Formula	Symmetry	Case	Functional	Remark	Result
BaHfV$_2$O$_8$ (barium hafnium vanadium oxide)	P$\bar{3}$m1	holes	r2SCAN+SOC	-	Seebeck coefficient at 600 K and a carrier concentration of 1e+18 cm⁻³ 738 uV/K; Seebeck coefficient at 600 K and a carrier concentration of 1e+19 cm⁻³ 540 uV/K; Seebeck coefficient at 600 K and a carrier concentration of 1e+20 cm⁻³ 344 uV/K; Seebeck coefficient at 600 K and a carrier concentration of 1e+21 cm⁻³ 170 uV/K
weberite-type La$_3$NbO$_7$	Pnma	conduction-band electrons	HSE06+SOC	-	Seebeck coefficient at 600 K and a carrier concentration of 1e+18 cm⁻³ -726 uV/K; Seebeck coefficient at 600 K and a carrier concentration of 1e+19 cm⁻³ -528 uV/K; Seebeck coefficient at 600 K and a carrier concentration of 1e+20 cm⁻³ -330 uV/K; Seebeck coefficient at 600 K and a carrier concentration of 1e+21 cm⁻³ -136 uV/K
Zr2ON2	P1	electrons	HSE06+SOC	-	Seebeck coefficient at 600 K and a carrier concentration of 1e+18 cm⁻³ -524 uV/K; Seebeck coefficient at 600 K and a carrier concentration of 1e+19 cm⁻³ -328 uV/K; Seebeck coefficient at 600 K and a carrier concentration of 1e+20 cm⁻³ -147 uV/K; Seebeck coefficient at 600 K and a carrier concentration of 1e+21 cm⁻³ -34 uV/K
cotunnite-type CaH$_2$	-	holes	r2SCAN+SOC	-	Seebeck coefficient at 600 K and a carrier concentration of 1e+18 cm⁻³ 737 uV/K; Seebeck coefficient at 600 K and a carrier concentration of 1e+19 cm⁻³ 539 uV/K; Seebeck coefficient at 600 K and a carrier concentration of 1e+20 cm⁻³ 342 uV/K; Seebeck coefficient at 600 K and a carrier concentration of 1e+21 cm⁻³ 155 uV/K
DyPdSb (dysprosium palladium antimonide)	P6$_3$mc	holes	hybrid DFT (HSE06)	-	Seebeck coefficient at 600 K and a carrier concentration of 1e+18 cm⁻³ -5 uV/K; Seebeck coefficient at 600 K and a carrier concentration of 1e+19 cm⁻³ -2 uV/K; Seebeck coefficient at 600 K and a carrier concentration of 1e+20 cm⁻³ 21 uV/K
Cu$_2$CdSiSe$_4$	I$\bar{4}$2m	conduction-band electrons	HSE06+SOC	-	Seebeck coefficient at 600 K and a carrier concentration of 1e+18 cm⁻³ -334 uV/K; Seebeck coefficient at 600 K and a carrier concentration of 1e+19 cm⁻³ -155 uV/K; Seebeck coefficient at 600 K and a carrier concentration of 1e+20 cm⁻³ -51 uV/K
In$_7$AlP$_8$ (indium aluminum phosphide)	F$\bar{4}$3m	holes	HSE06+SOC	-	Seebeck coefficient at 600 K and a carrier concentration of 1e+18 cm⁻³ 632 uV/K; Seebeck coefficient at 600 K and a carrier concentration of 1e+19 cm⁻³ 435 uV/K; Seebeck coefficient at 600 K and a carrier concentration of 1e+20 cm⁻³ 245 uV/K; Seebeck coefficient at 600 K and a carrier concentration of 1e+21 cm⁻³ 89 uV/K
YbAuSb (ytterbium gold antimonide)	P6$_3$mc	conduction-band electrons	r2SCAN+SOC	The undoped crystal's own electrons and holes change the coefficient by 10 μV/K or more up to 10²¹ per cm³ at 300 K, up to 10²¹ at 600 K and up to 10²¹ at 900 K, and the second set's often at heavier doping and lower temperature too. Those values hang on the overlap, and on giving electrons and holes the same relaxation time. r2SCAN can close a real gap	Seebeck coefficient at 600 K and a carrier concentration of 1e+18 cm⁻³ -102 uV/K; Seebeck coefficient at 600 K and a carrier concentration of 1e+19 cm⁻³ -102 uV/K; Seebeck coefficient at 600 K and a carrier concentration of 1e+20 cm⁻³ -101 uV/K; Seebeck coefficient at 600 K and a carrier concentration of 1e+21 cm⁻³ -88 uV/K
Zn$_3$BeS$_4$ (zinc beryllium sulfide)	R3m	conduction-band electrons	HSE06+SOC	-	Seebeck coefficient at 600 K and a carrier concentration of 1e+18 cm⁻³ -416 uV/K; Seebeck coefficient at 600 K and a carrier concentration of 1e+19 cm⁻³ -231 uV/K; Seebeck coefficient at 600 K and a carrier concentration of 1e+20 cm⁻³ -132 uV/K
MgCuAs (magnesium copper arsenide)	P4/nmm	conduction-band electrons	r2SCAN+SOC	The undoped crystal's own electrons and holes change the coefficient by 10 μV/K or more up to 10¹⁹ per cm³ at 300 K, up to 10²⁰ at 600 K and up to 10²⁰ at 900 K, and the second set's often at heavier doping and lower temperature too. Those values, of which some even have their sign reversed, hang on the gap, and on giving electrons and holes the same relaxation time. r2SCAN usually makes a gap too narrow. HSE06 gives these bands a gap of 0.16 eV	Seebeck coefficient at 600 K and a carrier concentration of 1e+18 cm⁻³ 65 uV/K; Seebeck coefficient at 600 K and a carrier concentration of 1e+19 cm⁻³ 12 uV/K; Seebeck coefficient at 600 K and a carrier concentration of 1e+20 cm⁻³ -159 uV/K; Seebeck coefficient at 600 K and a carrier concentration of 1e+21 cm⁻³ -70 uV/K
MgHfN2	R-3m	electrons	r2SCAN+SOC	-	Seebeck coefficient at 600 K and a carrier concentration of 1e+18 cm⁻³ -582 uV/K; Seebeck coefficient at 600 K and a carrier concentration of 1e+19 cm⁻³ -384 uV/K; Seebeck coefficient at 600 K and a carrier concentration of 1e+20 cm⁻³ -196 uV/K; Seebeck coefficient at 600 K and a carrier concentration of 1e+21 cm⁻³ -61 uV/K
Mg$_2$TiIr$_5$B$_2$ (magnesium titanium iridium boride)	P4/mbm	holes	r2SCAN+SOC	The undoped crystal's own electrons and holes change the coefficient by 10 μV/K or more up to 10²¹ per cm³ at 300 K, up to 10²¹ at 600 K and up to 10²¹ at 900 K, and the second set's often at heavier doping and lower temperature too. Those values hang on the overlap, and on giving electrons and holes the same relaxation time. r2SCAN can close a real gap	Seebeck coefficient at 600 K and a carrier concentration of 1e+18 cm⁻³ 11 uV/K; Seebeck coefficient at 600 K and a carrier concentration of 1e+19 cm⁻³ 11 uV/K; Seebeck coefficient at 600 K and a carrier concentration of 1e+20 cm⁻³ 11 uV/K; Seebeck coefficient at 600 K and a carrier concentration of 1e+21 cm⁻³ 11 uV/K
Cs2Te2	Pbam	holes	HSE06+SOC	-	Seebeck coefficient at 600 K and a carrier concentration of 1e+18 cm⁻³ 645 uV/K; Seebeck coefficient at 600 K and a carrier concentration of 1e+19 cm⁻³ 448 uV/K; Seebeck coefficient at 600 K and a carrier concentration of 1e+20 cm⁻³ 263 uV/K; Seebeck coefficient at 600 K and a carrier concentration of 1e+21 cm⁻³ 132 uV/K
ThNCl	P4/nmm	conduction-band electrons	HSE06+SOC	-	Seebeck coefficient at 600 K and a carrier concentration of 1e+18 cm⁻³ -521 uV/K; Seebeck coefficient at 600 K and a carrier concentration of 1e+19 cm⁻³ -325 uV/K; Seebeck coefficient at 600 K and a carrier concentration of 1e+20 cm⁻³ -145 uV/K
MgCd$_3$Se$_4$ (magnesium cadmium selenide)	P$\bar{4}$3m	conduction-band electrons	r2SCAN+SOC	-	Seebeck coefficient at 600 K and a carrier concentration of 1e+18 cm⁻³ -335 uV/K; Seebeck coefficient at 600 K and a carrier concentration of 1e+19 cm⁻³ -155 uV/K; Seebeck coefficient at 600 K and a carrier concentration of 1e+20 cm⁻³ -48 uV/K
LaV3O9	P21/m	electrons	HSE06+SOC	-	Seebeck coefficient at 600 K and a carrier concentration of 1e+18 cm⁻³ -778 uV/K; Seebeck coefficient at 600 K and a carrier concentration of 1e+19 cm⁻³ -580 uV/K; Seebeck coefficient at 600 K and a carrier concentration of 1e+20 cm⁻³ -382 uV/K; Seebeck coefficient at 600 K and a carrier concentration of 1e+21 cm⁻³ -185 uV/K
La3BiO7	Cmcm	holes	HSE06+SOC	-	Seebeck coefficient at 600 K and a carrier concentration of 1e+18 cm⁻³ 727 uV/K; Seebeck coefficient at 600 K and a carrier concentration of 1e+19 cm⁻³ 529 uV/K; Seebeck coefficient at 600 K and a carrier concentration of 1e+20 cm⁻³ 333 uV/K; Seebeck coefficient at 600 K and a carrier concentration of 1e+21 cm⁻³ 149 uV/K
MgSiP$_2$	Pna2$_1$	holes	HSE06+SOC	-	Seebeck coefficient at 600 K and a carrier concentration of 1e+18 cm⁻³ 578 uV/K; Seebeck coefficient at 600 K and a carrier concentration of 1e+19 cm⁻³ 382 uV/K; Seebeck coefficient at 600 K and a carrier concentration of 1e+20 cm⁻³ 209 uV/K; Seebeck coefficient at 600 K and a carrier concentration of 1e+21 cm⁻³ 119 uV/K
Hg5Se4S	R3m	electrons	r2SCAN+SOC	The undoped crystal's own electrons and holes change the coefficient by 10 μV/K or more up to 10¹⁸ per cm³ at 300 K, up to 10¹⁹ at 600 K and up to 10¹⁹ at 900 K, and the second set's often at heavier doping and lower temperature too. Those values hang on the overlap, and on giving electrons and holes the same relaxation time. r2SCAN can close a real gap. HSE06 gives these bands no gap	Seebeck coefficient at 600 K and a carrier concentration of 1e+18 cm⁻³ -70 uV/K; Seebeck coefficient at 600 K and a carrier concentration of 1e+19 cm⁻³ -87 uV/K; Seebeck coefficient at 600 K and a carrier concentration of 1e+20 cm⁻³ -46 uV/K
KSbO$_2$	C2/c	holes	HSE06+SOC	-	Seebeck coefficient at 600 K and a carrier concentration of 1e+18 cm⁻³ 753 uV/K; Seebeck coefficient at 600 K and a carrier concentration of 1e+19 cm⁻³ 555 uV/K; Seebeck coefficient at 600 K and a carrier concentration of 1e+20 cm⁻³ 357 uV/K; Seebeck coefficient at 600 K and a carrier concentration of 1e+21 cm⁻³ 166 uV/K
YCuMgSe$_3$ (yttrium copper magnesium selenide)	P2$_1$/m	conduction-band electrons	r2SCAN+SOC	The undoped crystal's own electrons and holes change the coefficient by 10 μV/K or more up to 10¹⁸ per cm³ at 900 K, and the second set's often at heavier doping and lower temperature too. Those values hang on the gap, and on giving electrons and holes the same relaxation time. r2SCAN usually makes a gap too narrow. HSE06 gives these bands a gap of 1.54 eV	Seebeck coefficient at 600 K and a carrier concentration of 1e+18 cm⁻³ -498 uV/K; Seebeck coefficient at 600 K and a carrier concentration of 1e+19 cm⁻³ -303 uV/K; Seebeck coefficient at 600 K and a carrier concentration of 1e+20 cm⁻³ -128 uV/K
Sr3ScRhO6	R-3c	electrons	r2SCAN+SOC	The electrons are so heavy that they may hop rather than move in bands, which the calculation assumes	Seebeck coefficient at 600 K and a carrier concentration of 1e+18 cm⁻³ -851 uV/K; Seebeck coefficient at 600 K and a carrier concentration of 1e+19 cm⁻³ -653 uV/K; Seebeck coefficient at 600 K and a carrier concentration of 1e+20 cm⁻³ -455 uV/K; Seebeck coefficient at 600 K and a carrier concentration of 1e+21 cm⁻³ -258 uV/K
Ag2BeSiTe4	I-4	holes	r2SCAN+SOC	-	Seebeck coefficient at 600 K and a carrier concentration of 1e+18 cm⁻³ 523 uV/K; Seebeck coefficient at 600 K and a carrier concentration of 1e+19 cm⁻³ 332 uV/K; Seebeck coefficient at 600 K and a carrier concentration of 1e+20 cm⁻³ 177 uV/K; Seebeck coefficient at 600 K and a carrier concentration of 1e+21 cm⁻³ 77 uV/K
NaSbF6	Fm-3m	electrons	HSE06+SOC	-	Seebeck coefficient at 600 K and a carrier concentration of 1e+18 cm⁻³ -559 uV/K; Seebeck coefficient at 600 K and a carrier concentration of 1e+19 cm⁻³ -362 uV/K; Seebeck coefficient at 600 K and a carrier concentration of 1e+20 cm⁻³ -176 uV/K; Seebeck coefficient at 600 K and a carrier concentration of 1e+21 cm⁻³ -51 uV/K
Sb$_4$Se$_3$	R$\bar{3}$m	holes	HSE06+SOC	-	Seebeck coefficient at 600 K and a carrier concentration of 1e+18 cm⁻³ 33 uV/K; Seebeck coefficient at 600 K and a carrier concentration of 1e+19 cm⁻³ 68 uV/K; Seebeck coefficient at 600 K and a carrier concentration of 1e+20 cm⁻³ 119 uV/K; Seebeck coefficient at 600 K and a carrier concentration of 1e+21 cm⁻³ 20 uV/K
Mg$_2$OSe	Pmmn	holes	r2SCAN+SOC	-	Seebeck coefficient at 600 K and a carrier concentration of 1e+18 cm⁻³ 672 uV/K; Seebeck coefficient at 600 K and a carrier concentration of 1e+19 cm⁻³ 474 uV/K; Seebeck coefficient at 600 K and a carrier concentration of 1e+20 cm⁻³ 275 uV/K; Seebeck coefficient at 600 K and a carrier concentration of 1e+21 cm⁻³ 79 uV/K
AgAuP$_3$ (silver gold phosphide)	C2/m	conduction-band electrons	HSE06+SOC	-	Seebeck coefficient at 600 K and a carrier concentration of 1e+18 cm⁻³ -432 uV/K; Seebeck coefficient at 600 K and a carrier concentration of 1e+19 cm⁻³ -245 uV/K; Seebeck coefficient at 600 K and a carrier concentration of 1e+20 cm⁻³ -91 uV/K
kesterite Cu$_2$BeSnSe$_4$	-	conduction-band electrons	r2SCAN+SOC	The undoped crystal's own electrons and holes change the coefficient by 10 μV/K or more up to 10¹⁸ per cm³ at 600 K and up to 10¹⁹ at 900 K, and the second set's often at heavier doping and lower temperature too. Those values hang on the gap, and on giving electrons and holes the same relaxation time. r2SCAN usually makes a gap too narrow. HSE06 gives these bands a gap of 1.12 eV	Seebeck coefficient at 600 K and a carrier concentration of 1e+18 cm⁻³ -387 uV/K; Seebeck coefficient at 600 K and a carrier concentration of 1e+19 cm⁻³ -264 uV/K; Seebeck coefficient at 600 K and a carrier concentration of 1e+20 cm⁻³ -133 uV/K; Seebeck coefficient at 600 K and a carrier concentration of 1e+21 cm⁻³ -48 uV/K
Sr$_2$Cu$_2$ZnO$_2$Se$_2$	I4/mmm	holes	HSE06+SOC	-	Seebeck coefficient at 600 K and a carrier concentration of 1e+18 cm⁻³ 648 uV/K; Seebeck coefficient at 600 K and a carrier concentration of 1e+19 cm⁻³ 451 uV/K; Seebeck coefficient at 600 K and a carrier concentration of 1e+20 cm⁻³ 261 uV/K; Seebeck coefficient at 600 K and a carrier concentration of 1e+21 cm⁻³ 107 uV/K
rock-salt ErBi	-	conduction-band electrons	hybrid DFT (HSE06)	-	Seebeck coefficient at 600 K and a carrier concentration of 1e+18 cm⁻³ -10 uV/K; Seebeck coefficient at 600 K and a carrier concentration of 1e+19 cm⁻³ -10 uV/K; Seebeck coefficient at 600 K and a carrier concentration of 1e+20 cm⁻³ -11 uV/K; Seebeck coefficient at 600 K and a carrier concentration of 1e+21 cm⁻³ -17 uV/K
Ag$_2$Al$_2$Te$_3$S	C2	conduction-band electrons	r2SCAN+SOC	-	Seebeck coefficient at 600 K and a carrier concentration of 1e+18 cm⁻³ -372 uV/K; Seebeck coefficient at 600 K and a carrier concentration of 1e+19 cm⁻³ -186 uV/K; Seebeck coefficient at 600 K and a carrier concentration of 1e+20 cm⁻³ -68 uV/K
Li$_3$IrH$_6$ (lithium iridium hydride)	Pnma	conduction-band electrons	HSE06+SOC	-	Seebeck coefficient at 600 K and a carrier concentration of 1e+18 cm⁻³ -564 uV/K; Seebeck coefficient at 600 K and a carrier concentration of 1e+19 cm⁻³ -367 uV/K; Seebeck coefficient at 600 K and a carrier concentration of 1e+20 cm⁻³ -180 uV/K; Seebeck coefficient at 600 K and a carrier concentration of 1e+21 cm⁻³ -54 uV/K